DFT results

1. Mg$_{2}$TiO$_{4}$ (dimagnesium titanate) [P$\bar{3}$m1]: HSE06 lowest zone-center optical phonon frequency (negative if imaginary) 91.18 cm-1
2. ordered Ga$_{0.5}$Al$_{0.5}$N [Pmn2$_{1}$]: PBEsol+D3(BJ) volume 10.7 A^3/atom
3. Hf$_{3}$CN [R3m]: PBEsol (remark: without LO-TO splitting) highest-frequency Γ mode without LO–TO splitting 586 cm-1
4. YIn$_{3}$Sc$_{4}$Te$_{4}$ [I4mm]: PET-OMAD-S (machine-learned potential) volume 26.4 A^3/atom
5. NbNi3 [Pmmn]: r2SCAN maximum distance from Ni to its first-shell neighbors 2.688 Å
6. YZn$_{2}$Ga$_{2}$ [I4/mmm], at 4.5 gigapascals: SevenNet-l3i5 (machine-learned potential) lowest zone-center optical phonon frequency (negative if imaginary) 53.68 cm-1
7. Ta$_{3}$W$_{3}$Li$_{4}$ [Amm2]: PBEsol volume 16.3 A^3/atom
8. δ-tungsten monocarbide, +2.4% [0001] uniaxial strain, lateral dimensions fixed: optPBE-vdW lowest zone-center optical phonon frequency (negative if imaginary) 498.7 cm-1
9. Rb2ZrClI3Br2 [Cm], +3% uniaxial strain along [001], other dimensions held: r2SCAN ΔE vs. the undeformed cell 2.014 meV atom⁻¹, applied uniaxial stress (σ > 0 for tension) 0.513 GPa
10. Rh$_{3}$Sb [P6$_{3}$/mmc]: r2SCAN enthalpy of formation -0.22 eV atom⁻¹
11. BaZrN$_{2}$ [P4/nmm], at 8 gigapascals: BLYP volume 17.8 A^3/atom
12. SnHfSi$_{2}$O$_{8}$ [C2/m]: r2SCAN50 computed lowest direct bandgap 8.430 eV
13. Heusler FeCo$_{2}$Ga, (001) in-plane biaxial strain of +2.4%, no out-of-plane cell relaxation: optB86b-vdW magnetic moment per atom 1.25 μB per atom; vs experimental value: unstrained FeCo2Ga (Fm-3m): saturation moment per atom 1.29 μB
14. MgCN2 [I-42d]: HSE06 (remark: doubtful: it includes the strain energy of another functional's geometry) enthalpy of formation -0.58 eV atom⁻¹; vs experimental value: MgCN2 (R-3m): formation enthalpy -61 kcal/mol (298 K)
15. Sc$_{2}$GeS [I$\bar{4}$2d]: r2SCAN density 3.040 g/cc, mean NN distance 2.575 Å, lattice parameter a 5.876 Å, cell length c 12.31 Å, mean distance between the scandium site and the 4 closest atoms 2.586 Å
16. Tl$_{4}$Bi [P$\bar{3}$m1]: r2SCAN+SOC volume 30.7 A^3/atom
17. Ti$_{3}$Al$_{2}$ [R$\bar{3}$m]: LDA magnetic moment per atom 0.00 μB per atom
18. PbSi$_{4}$C$_{5}$ [R3m]: GFN1-xTB (tight binding) computed E$_{g}$ 1.38 eV
19. TaRu$_{3}$Ge$_{2}$ [P4/mmm]: r2SCAN density of states N(E) averaged over approximately E$_{F}$ ± 0.2 eV 0.561 states/eV per atom
20. BaIrRhO$_{6}$ [P312], [0001] axis strained uniaxially by +0.5%: LDA computed E$_{g}$ 0.00 eV
21. TiMnIrSn [F$\bar{4}$3m]: r2SCAN lattice parameter a 6.195 Å, density 11.56 g/cc, mean NN distance 2.682 Å, average distance from Ir to its 8 nearest neighbors 2.682 Å
22. Li$_{2}$ScTlS$_{2}$Se$_{2}$ [P1], [010] axis strained uniaxially by -0.75%: r2SCAN ΔE vs. the undeformed cell 0.084 meV atom⁻¹, applied uniaxial stress (σ > 0 for tension) -0.148 GPa
23. L11 PtCu [R-3m], +4.5% biaxial strain in the (11-20) plane: HSE06 computed E$_{g}$ 0.00 eV
24. SiC (carborundum) [P3m1], [11$\bar{2}$0] axis strained uniaxially by -3%: HLE17 computed E$_{g}$ 2.32 eV; vs experimental value: unstrained SiC (hexagonal, P63mc): band gap 3.26 eV
25. YPtAu$_{2}$ [I4/mmm]: PBEsol (remark: without LO-TO splitting) highest-frequency Γ mode without LO–TO splitting 183 cm-1
26. Rh$_{2}$PdAuNi$_{4}$Ge$_{4}$ [I4mm], (001) biaxial strain, ε = +0.8%: PET-OMAD-S (machine-learned potential) lowest zone-center optical phonon frequency (negative if imaginary) 65.44 cm-1
27. TiCd$_{2}$ [P6/mmm]: HSE06 elastic stiffness coefficient c$_{44}$ 17.30 GPa, largest local spin magnetic moment μ$_{spin}$ 1.377 μ_B
28. K$_{2}$TeBr$_{4}$I$_{2}$ [I4/mmm]: LDA (remark: doubtful: it includes the strain energy of another functional's geometry) enthalpy of formation -1.19 eV atom⁻¹
29. BaPd$_{3}$Ga$_{2}$ [P6/mmm]: BEEF-vdW density of states N(E) averaged over approximately E$_{F}$ ± 0.2 eV 0.302 states/eV per atom
30. NiCu$_{3}$Al$_{2}$ [P$\bar{3}$m1]: PBEsol+DMFT long-time d-shell moment in the paramagnet (maximum over sites) 0.235 μ_B, maximum short-time (τ = 0) d-shell moment 1.005 μ_B, quasiparticle mass enhancement 1/Z 1.531
31. Ti2CoPb [F-43m]: PBEsol+DMFT long-time d-shell moment in the paramagnet (maximum over sites) 1.357 μ_B, maximum short-time (τ = 0) d-shell moment 2.029 μ_B
32. BaAlP$_{2}$O$_{8}$ [P$\bar{3}$m1]: LDA lowest zone-center optical phonon frequency (negative if imaginary) -25.15 cm-1